We ran harmonic transition-state theory on optB88-vdW//rev-vdW-DF2 on the reaction HCl* + O* → OH* + Cl* on Rh(211) (remark: the same calculation in rev-vdW-DF2 missed its lab check on barriers; a reactant or product has no intact minimum) and found that its log₁₀(k_−1/s⁻¹), reverse step, per site with θ = 1 for each reacting adsorbate, T = 300 °C is -2.8.
When MoOI2* dissociation to MoOI* + I* at the (321) surface of molybdenum is calculated with harmonic transition-state theory on optB88-vdW//rev-vdW-DF2 (remark: the same calculation in rev-vdW-DF2 missed its lab check on barriers), the log₁₀(k_−1/s⁻¹), reverse step, per site with θ = 1 for each reacting adsorbate, T = 300 °C is 9.1.
We ran harmonic transition-state theory on RPBE//rev-vdW-DF2 on SiHI2(ads) → SiHI(ads) + I(ads) on CoSi(100) with mixed Co/Si termination (remark: a bond is so stretched that an adsorbate may be little more than its pieces) and found that its log₁₀(k_−1/s⁻¹), reverse step, per site with θ = 1 for each reacting adsorbate, T = 300 °C is 10.5.
We ran harmonic transition-state theory on rev-vdW-DF2 on Ti(NH3)F4* → TiF4* + NH3* on N/Ti-terminated TiN(100) (remark: this method missed its lab check on barriers; a lower minimum than the products' lies just after the saddle) and found that its log₁₀(k_−1/s⁻¹), reverse step, per site with θ = 1 for each reacting adsorbate, T = 300 °C is 4.8.
When H atom transfer from adsorbed CH3 to the Si-terminated TaSi2(10-12) surface, leaving CH2* is calculated with harmonic transition-state theory on r2SCAN+rVV10//rev-vdW-DF2 (remark: the same calculation in rev-vdW-DF2 missed its lab check on barriers; the surface itself rearranges), the log₁₀(k_−1/s⁻¹), reverse step, per site with θ = 1 for each reacting adsorbate, T = 300 °C is 7.2.
We ran harmonic transition-state theory on r2SCAN+rVV10//rev-vdW-DF2 on the reaction SiO* → O* + Si* on Ru/Si-terminated CsCl-type RuSi(110) (remark: the same calculation in rev-vdW-DF2 missed its lab check on barriers) and found that its log₁₀(k_−1/s⁻¹), reverse step, per site with θ = 1 for each reacting adsorbate, T = 300 °C is 8.0 and its log10 of the reaction probability per incident gas molecule at 300 °C is 0.0.
When the reaction BC* → B* + C* on Al/Sc-terminated Al3Sc(111) is calculated with harmonic transition-state theory on rev-vdW-DF2 (remark: this method missed its lab check on barriers; the surface itself rearranges; an adsorbed atom has sunk below the surface), the log₁₀(k_−1/s⁻¹), reverse step, per site with θ = 1 for each reacting adsorbate, T = 300 °C is 6.0.
We ran harmonic transition-state theory on r2SCAN+rVV10//rev-vdW-DF2 on the reaction Al(C2H5)3F* + IrF5* → Al(C2H5)2F* + Ir(C2H5)F5* on Al/Ir-terminated IrAl(110) (remark: the same calculation in rev-vdW-DF2 missed its lab check on barriers; a lower path, on which other bonds change too, may exist; only an estimate, as no saddle converged; further bonds break past the saddle) and found that its log₁₀(k_−1/s⁻¹), reverse step, per site with θ = 1 for each reacting adsorbate, T = 300 °C is -4.4.
When the surface reaction Al(N(CH3)2)2(ads) + TiI4(ads) → Al(N(CH3)2)2I(ads) + TiI3(ads) on Al-terminated γ-TiAl(110) is calculated with harmonic transition-state theory on rev-vdW-DF2 (remark: this method missed its lab check on barriers; the program warned about an electronic state; close to its periodic image, so may depend on the cell's size), the log₁₀(k_−1/s⁻¹), reverse step, per site with θ = 1 for each reacting adsorbate, T = 300 °C is 0.1.
When the reaction Al(CH3CH(CH2)CH3)2(CH2CHCH2)* → Al(CH3CH(CH2)CH3)2* + CH2CHCH2* on Al/Ni-terminated NiAl(110) is calculated with harmonic transition-state theory on RPBE//rev-vdW-DF2, the log₁₀(k_−1/s⁻¹), reverse step, per site with θ = 1 for each reacting adsorbate, T = 300 °C is 6.9 and the log10 of the reaction probability per incident gas molecule at 300 °C is -10.4.
We ran harmonic transition-state theory on RPBE//rev-vdW-DF2 on the reaction Si2H6* → 2 SiH3* on Si-terminated CoSi2(111) precovered with 1.8 PF3 per nm² (1.12 nm² of surface per periodic cell) and found that its log₁₀(k_−1/s⁻¹), reverse step, per site with θ = 1 for each reacting adsorbate, T = 300 °C is -7.2 and its log10(reaction probability per collision from the gas) at 300 °C, site blocking by the layer ignored is -16.3.
When the reaction SiHF3* → SiF3* + H* on Ir(111) is calculated with harmonic transition-state theory on RPBE//rev-vdW-DF2 (remark: the path may rise further; it probably has a faster way to split; only an estimate, as no saddle converged), the log₁₀(k_−1/s⁻¹), reverse step, per site with θ = 1 for each reacting adsorbate, T = 300 °C is 2.2 and the log10 of the reaction probability per incident gas molecule at 300 °C is -4.4.
When the Ru(C2H5)Cl(CO)3* fragmentation step giving RuCl(CO)3* + C2H5* on an Ru(0001) slab is calculated with harmonic transition-state theory on RPBE//rev-vdW-DF2 (remark: only an estimate, as no saddle converged), the log₁₀(k_−1/s⁻¹), reverse step, per site with θ = 1 for each reacting adsorbate, T = 300 °C is -3.2.
We ran harmonic transition-state theory on RPBE//rev-vdW-DF2 on the reaction ring-C6* → chain-C6* on Si-terminated tetragonal MoSi2(112) (chain-C6: a chain of bare carbon atoms, ring-C6: a ring of bare carbon atoms) (remark: the surface itself rearranges) and found that its decadic logarithm of the backward rate coefficient in s⁻¹ at 300 °C is -11.4.
We ran harmonic transition-state theory on RPBE//rev-vdW-DF2 on the reaction RhCl(PF3)2* + AlI2* → Rh(PF3)2* + AlClI2* on Al/Rh-terminated RhAl(110) (remark: a pose with a barely broken bond is lower; only an estimate, as no saddle converged) and found that its log₁₀(k_−1/s⁻¹), reverse step, per site with θ = 1 for each reacting adsorbate, T = 300 °C is 5.8.
We ran harmonic transition-state theory on RPBE//rev-vdW-DF2 on the H-transfer step NH3(ad) + hfac(ad) → NH2(ad) + hfacH(ad) on the (111) facet of Cu (Hhfac: hexafluoroacetylacetone (enol), hfac: hexafluoroacetylacetonate) and found that its log₁₀(k_−1/s⁻¹), reverse step, per site with θ = 1 for each reacting adsorbate, T = 300 °C is 10.2.
When the reaction cyclo[CH(SiH3)CHCHCHCH]* → cyclo[CH(SiH2)CHCHCHCH]* + H* on Si/Ti-terminated C54-TiSi2(131) (axes a < b < c) is calculated with harmonic transition-state theory on RPBE//rev-vdW-DF2 (remark: an adsorbate has partly split), the log₁₀(k_−1/s⁻¹), reverse step, per site with θ = 1 for each reacting adsorbate, T = 300 °C is 12.0.
We ran harmonic transition-state theory on rev-vdW-DF2 on the reaction HI* + O* → OH* + I* on Si-terminated MnP-type RhSi(011) (axes b < a < c) (remark: this method missed its lab check on barriers; probably too high; no saddle, as the path falls straight to the products) and found that its log₁₀(k_−1/s⁻¹), reverse step, per site with θ = 1 for each reacting adsorbate, T = 300 °C is -6.1.
When the reaction Co(CH3CH(CH2)CH3)(tmeda)Cl* + H* → Co(tmeda)Cl* + CH3CH(CH3)CH3* on Al/Co-terminated CoAl(110) (tmeda: tetramethylethylenediamine) is calculated with harmonic transition-state theory on RPBE//rev-vdW-DF2 (remark: may include the slab's own magnetism; the barrier may be far too high, as the path may not begin at the reactant's lowest pose; the path may not begin at the reactant's pose; further bonds break past the saddle), the log₁₀(k_−1/s⁻¹), reverse step, per site with θ = 1 for each reacting adsorbate, T = 300 °C is 0.0.
When bond scission in MoO2(NH3)Br* to give MoO2Br* and NH3* on a β-Mo2N(001) slab terminated by Mo and N atoms is calculated with harmonic transition-state theory on r2SCAN+rVV10//rev-vdW-DF2 (remark: the same calculation in rev-vdW-DF2 missed its lab check on barriers; the program warned about an electronic state), the log₁₀(k_−1/s⁻¹), reverse step, per site with θ = 1 for each reacting adsorbate, T = 300 °C is 5.8.
We ran harmonic transition-state theory on optB88-vdW//rev-vdW-DF2 on the reaction RuO4* → RuO3* + O* on Al-terminated RuAl(100) (remark: the same calculation in rev-vdW-DF2 missed its lab check on barriers; the barrier may be too low, as DFT didn't follow the whole path) and found that its log₁₀(k_−1/s⁻¹), reverse step, per site with θ = 1 for each reacting adsorbate, T = 300 °C is 5.0 and its log10 of the reaction probability per incident gas molecule at 300 °C is 0.0.
When SiH3OC(CH3)(CHC(CH3)(O))* → SiH2OC(CH3)(CHC(CH3)(O))* + H* on Ni(111) is calculated with harmonic transition-state theory on optB88-vdW//rev-vdW-DF2 (remark: the same calculation in rev-vdW-DF2 missed its lab check on barriers; it probably has a faster way to split; no saddle was found on the path; further bonds break past the saddle), the log₁₀(k_−1/s⁻¹), reverse step, per site with θ = 1 for each reacting adsorbate, T = 300 °C is -3.1 and the log10 of the reaction probability per incident gas molecule at 300 °C is 0.0.
We ran harmonic transition-state theory on optB88-vdW//rev-vdW-DF2 on the reaction Ta(CH3)3Cl2* + Al(CH3)2Cl* → Ta(CH3)3Cl* + Al(CH3)2Cl2* on Al-terminated Al3Ta(110) (remark: the same calculation in rev-vdW-DF2 missed its lab check on barriers; only an estimate, as no saddle converged; further bonds break past the saddle) and found that its log₁₀(k_−1/s⁻¹), reverse step, per site with θ = 1 for each reacting adsorbate, T = 300 °C is -7.3.
When the reaction Al(C2H5)* + H* → Al* + C2H6* on Al-terminated θ-CuAl2(001) is calculated with harmonic transition-state theory on RPBE//rev-vdW-DF2, the log₁₀(k_−1/s⁻¹), reverse step, per site with θ = 1 for each reacting adsorbate, T = 300 °C is -4.5.
We ran harmonic transition-state theory on optB88-vdW//rev-vdW-DF2 on the reaction Si2H6* + Cl* → SiH3SiH2* + HCl* on Si-terminated Mo5Si3(110) (remark: the same calculation in rev-vdW-DF2 missed its lab check on barriers; only an estimate, as no saddle converged; a reactant or product has no intact minimum) and found that its log₁₀(k_−1/s⁻¹), reverse step, per site with θ = 1 for each reacting adsorbate, T = 300 °C is 6.5.
We ran harmonic transition-state theory on rev-vdW-DF2 on the reaction NbH3(cyclo[CCHCHCHCH])(Cp)* → NbH3(Cp)* + cyclo[CCHCHCHCH]* on Si-terminated NbSi2(10-12) (remark: this method missed its lab check on barriers; the surface itself rearranges) and found that its log₁₀(k_−1/s⁻¹), reverse step, per site with θ = 1 for each reacting adsorbate, T = 300 °C is -5.5.
When the reaction cyclo[C(CCH)CCHCHCH]* → cyclo[C(C)CCHCHCH]* + CH* on Ni/Si-terminated NiSi(111) is calculated with harmonic transition-state theory on optB88-vdW//rev-vdW-DF2 (remark: the same calculation in rev-vdW-DF2 missed its lab check on barriers; the surface itself rearranges; a much lower path may exist), the log₁₀(k_−1/s⁻¹), reverse step, per site with θ = 1 for each reacting adsorbate, T = 300 °C is 0.1.
We ran harmonic transition-state theory on optB88-vdW//rev-vdW-DF2 on the reaction W(CH3NCH2)* → W* + CH3NCH2* on Si-terminated tetragonal WSi2(112) (remark: the same calculation in rev-vdW-DF2 missed its lab check on barriers; the surface itself rearranges; an earlier saddle may be higher) and found that its log₁₀(k_−1/s⁻¹), reverse step, per site with θ = 1 for each reacting adsorbate, T = 300 °C is 8.8.
We ran harmonic transition-state theory on RPBE//rev-vdW-DF2 on CHOH_ad → COH_ad + H_ad on the (010) facet of ScSi terminated by both Sc and Si (axis lengths c < a < b) (remark: the program warned about an electronic state) and found that its log₁₀(k_−1/s⁻¹), reverse step, per site with θ = 1 for each reacting adsorbate, T = 300 °C is 4.6.
When the surface reaction Al(CH3)2Cl* + TiBr4* ⟶ Al(CH3)2BrCl* + TiBr3* on the Al-terminated Al3Ti(110) slab is calculated with harmonic transition-state theory on r2SCAN+rVV10//rev-vdW-DF2 (remark: the same calculation in rev-vdW-DF2 missed its lab check on barriers; may include the slab's own magnetism; the program warned about an electronic state; only an estimate, as no saddle converged), the log₁₀(k_−1/s⁻¹), reverse step, per site with θ = 1 for each reacting adsorbate, T = 300 °C is 7.8.